DFT results

* AlN:Te (P63mc, [Te] = 1.3×10²¹ cm⁻³, 2.78% of N sites), neutral-dopant supercell, cell held at the pristine r2SCAN lattice, mirror-only site symmetry, spin-orbit coupling omitted: TASK on r2SCAN geometries (remark: not checked against measurements; the valence band edge is ill-defined) calculated mean energy of the majority-spin Te p level in the gap relative to the VBM 0.58 eV, calculated lower band edge of the majority-spin Te p defect band within the gap, above EV 0.34 eV, calculated E_top(Te p, majority spin, in gap) − E_VBM 1.04 eV, fractional occupation of the in-gap Te p level in the majority spin channel 100 %, fraction on the tellurium atom of the majority-spin Te p level in the gap 41 %